compound	space group	system	theory	remark	result
Fe13Si3	Pm-3m, cubic	neutral vacancy on the Fe sublattice (site 2 of 4), 32-atom supercell, Fe-rich conditions	DFT (r2SCAN)	doubtful: it includes the strain energy of another functional's geometry	defect formation energy 1.71 eV
CoAgCu	C2/m, monoclinic	neutral vacancy on the Co sublattice, supercell size: 36 atoms	DFT (PBEsol)	-	mean outward shift of the defect site's first shell of neighbours -0.026 Å; largest shift of a host atom 0.261 Å